When Bi2RhSr [P4/nmm, No. 129] is calculated with r2SCAN+rVV10, the R(450 nm) is 43 %, the R(550 nm) is 57 %, the R(633 nm) is 62 % and the R(650 nm) is 61 %.

We ran GW (G0W0 from HSE06) on CrBaS2 [P4/nmm, No. 129] and found that its calculated band gap Eg is 1.4 eV.

We ran r²SCAN on La2Ir3Ga5 [Ibam] and found that its ωp is 2.34 eV, its rms band velocity at the Fermi level is 2.88 ×10⁵ m/s, its ρλ is 28.3 ×10⁻¹⁶ Ω m², its min. plasma freq. is 1.93 eV, its largest principal value of ωp is 2.66 eV and its resistivity scaling figure of merit ρλ for the best axis is 22.1 ×10⁻¹⁶ Ω m².

When Ni4Y3Ge4 [Immm, No. 71] is calculated with r²SCAN, the unscreened Drude plasma frequency ħω_p is 3.79 eV, the minimum unscreened ħω_p over polarizations is 3.12 eV, the position of the lowest plasmon resonance is 15.87 eV, the −ε1/ε2 at 633 nm is 0.21, the absorptance averaged over the solar spectrum in the opaque limit is 45 % and the daylight transmittance of a 10 nm film is 41 %.

We ran r2SCAN+rVV10 on K3FrI4 [P2/c, No. 13] and found that its electric field gradient (EFG) Vzz at francium nuclei is 4.24 ×10²¹ V/m² and its EFG asymmetry parameter η at the Fr site is 0.42.

When NaCl-type PaC is calculated with r²SCAN, the wavelength of the dip in reflectivity is 510 nm and the reflectivity at the dip is 35 %.

When Np2BiK3Se6 [C2/m, No. 12] is calculated with r2SCAN+rVV10, the electric field gradient (EFG) Vzz at bismuth nuclei is -8.67 ×10²¹ V/m², the EFG asymmetry parameter η at the Bi site is 0.36, the Bi quadrupolar coupling constant CQ (absolute value) is 88.4 MHz and the highest zero-field quadrupole resonance frequency of the Bi nuclei is 14.6 MHz.

When AuNa6F12 [P-1, No. 2] is calculated with r²SCAN, the E_hull is 49 meV per atom, the crystal binding energy relative to isolated atoms is 3.27 eV atom⁻¹, the ρ is 3.62 g/cm^3 and the energy of formation including the spin-orbit interaction is -2.207 eV atom⁻¹.

When Y4C2BiSb [P-6m2, No. 187] is calculated with r²SCAN, the modulus of rigidity is 44.6 GPa, the Young's modulus (Y) is 114 GPa, the Poisson's ratio ν is 0.28, the ρ is 6.56 g/cm^3, the bulk modulus (K) is 86.8 GPa and the universal anisotropy factor AU is 0.01.

We ran r2SCAN+rVV10 shifted to the HSE06 gap on C12H23BrO3 [P-1, No. 2] and found that its photon energy at which the direct absorption coefficient reaches 1 μm⁻¹ is 6.44 eV, its calculated offset of the absorption onset above the band gap is 0.74 eV, its photon energy at which the direct absorption coefficient reaches 10 μm⁻¹ is 6.98 eV, its α_dir(589 nm) is 0.00 per μm and its ideal solar cell efficiency for a 0.5 μm thick absorber with direct absorption only is 0.0 %.

When Sc6SiP2Te3 [C2/m] is calculated with r²SCAN, the average interband ε₂ between 800 and 2500 nm is 5.2.

When MoSn2Sr3O9 [C2/m, No. 12] is calculated with r2SCAN+U shifted to the HSE06 gap, the calculated offset of the absorption onset above the band gap is 1.59 eV, the photon energy at which the direct absorption coefficient reaches 10 μm⁻¹ is 4.48 eV, the α_dir(589 nm) is 0.091 per μm and the ideal solar cell efficiency for a 0.5 μm thick absorber with direct absorption only is 2.0 %.

When Mg2HfTiRh4 [P4/mmm] is calculated with r²SCAN, the Fermi-level DOS including spin-orbit effects is 0.18 per eV per atom and the cohesive energy per atom with spin-orbit coupling (SOC) is 5.25 eV atom⁻¹.

When InCuHf4N2 [P-6m2, No. 187] is calculated with r²SCAN, the ⟨q_Bader⟩(Hf) is 1.56 e, the ⟨q_Bader⟩(Cu) is -1.33 e, the ⟨q_Bader⟩(In) is -0.90 e and the ⟨q_Bader⟩(N) is -2.00 e.

When PtTiS4 [P2/m] is calculated with r2SCAN+rVV10 shifted to the HSE06 gap, the calculated offset of the absorption onset above the band gap is 0.15 eV, the photon energy at which the direct absorption coefficient reaches 10 μm⁻¹ is 1.46 eV, the α_dir(589 nm) is 26 per μm and the ideal solar cell efficiency for a 0.5 μm thick absorber with direct absorption only is 28.9 %.

We ran r2SCAN+rVV10 on Sn2NpTl3Te6 [C2/m, No. 12] and found that its electronic DOS at the Fermi energy is 0.59 per eV per atom.

When MoV2TiO6 [R3, No. 146] is calculated with r2SCAN+U shifted to the HSE06 gap, the n⊥c (λ = 589 nm) is 1.69 and the c-axis refractive index at 589 nm is 3.18.

We ran r2SCAN+U on WBiO4 [Cmcm, No. 63] (remark: metallic, and in good metals electrons carry most of the heat) and found that its Pugh's ductility index (B/G) is 2.12, its longitudinal wave velocity is 4.95 km/s, its S-wave velocity VS is 2.67 km/s, its average sound velocity is 2.98 km/s, its TD is 370 K and its κph,min is 1.0 W/mK.

We ran r2SCAN+rVV10 on Sn2SrO3 [Pcca, No. 54] and found that its ⟨q_Bader⟩(Sr) is 1.61 e, its ⟨q_Bader⟩(Sn) is 1.27 e and its ⟨q_Bader⟩(O) is -1.39 e.

When Cr4NbZr [F-43m, No. 216] is calculated with r²SCAN, the R(450 nm) is 61 %, the R(550 nm) is 68 %, the R(633 nm) is 66 % and the R(650 nm) is 66 %.

We ran r²SCAN on Ca6SrBa10 [C2/m, No. 12] and found that its nearest-neighbour Ba–Ca distance is 3.99 Å, its minimum Ba–Ba interatomic distance is 4.16 Å and its nearest-neighbour Sr–Ca distance is 4.33 Å.

When Co3Sn2Se2 [R-3m] is calculated with r²SCAN, the electric field gradient (EFG) Vzz at cobalt nuclei is 2.28 ×10²¹ V/m², the EFG asymmetry parameter η at the Co site is 0.38, the Co quadrupolar coupling constant CQ (absolute value) is 23.2 MHz, the highest zero-field quadrupole resonance frequency of the Co nuclei is 4.89 MHz, the electric field gradient (EFG) Vzz at selenium nuclei is -7.16 ×10²¹ V/m² and the EFG asymmetry parameter η at the Se site is 0.00.

We ran r²SCAN on BiRuSbO6 [P-31c] and found that its ⟨q_Bader⟩(Bi) is 2.11 e, its ⟨q_Bader⟩(Ru) is 1.88 e, its ⟨q_Bader⟩(Sb) is 3.00 e and its ⟨q_Bader⟩(O) is -1.16 e.

We ran r²SCAN on Ga4Ir4Sr3 [I-43m, No. 217] and found that its R(450 nm) is 37 %, its R(550 nm) is 44 %, its R(633 nm) is 46 % and its R(650 nm) is 48 %.